crystal	case	functional	remark	¹⁷O NMR quadrupolar coupling parameter C_Q [MHz]	asymmetry parameter of the nuclear quadrupole interaction
amorphous InGaZnO4	O atom (bonded to 2 In, 1 Ga and 1 Zn; 3.62 Å from the defect) at interstitial H (charge -1; as a hydroxyl; nearest metals Zn at 2.2 Å, Zn at 2.4 Å, In at 2.8 Å, Ga at 2.9 Å and Zn at 3.1 Å)	r²SCAN	such values missed their lab check; a learned potential made the glass; metals trap two of the electrons, and in HSE06 such forms are almost never as stable as charge +1; includes a lasting rearrangement of the glass	-2.70	0.79